| formula | symmetry | system | functional | remark | formation energy [eV] |
|---|---|---|---|---|---|
| Be2Zn4SSe5 | P3m1 | neutral Se-on-S antisite, 48-atom cell, from the pure elements | PET-MAD-S 1.6 (machine-learned potential) | - | 0.44 |
| Y4N2S2Se | C2/m | neutral vacant N site (VN), 27-atom supercell, elemental reference states | HSE06 | doubtful: it includes the strain energy of another functional's geometry | 3.68 |